First-principles data

crystal; theory; remark; calculated Tauc gap [eV]; index of refraction at 633 nm
amorphous 71SiO₂·14.8B₂O₃·14.2Al₂O₃; r2SCAN with HSE06's shift; a learned potential made the glass; 7.257; 1.483